We ran RPBE on Ga solute at the Σ13 (510)/[001] symmetrical tilt grain boundary of bcc Mo (solute coverage of one atom per 0.76 nm²) (remark: the same calculation in r2SCAN missed its lab check) and found that its E$_{seg}$,min (from a bulk Mo substitutional site, negative if bound) is -0.56 eV.